SrCaRuH6 (F-43m, cubic) | rMS-RPBEl | Sr2RuH6–Ca2RuH6 mixing energy (Fm-3m endmembers as reference): 10.10 meV/atom